vdW-DF-cx run on WZrSi2 (Imm2) (remark: doubtful: it includes the strain energy of another functional's geometry) finished: enthalpy of formation = -0.24 eV per atom
r2SCAN0 run on Na2SnZrTe4 (P2/m) finished: computed energy band gap = 0.89 eV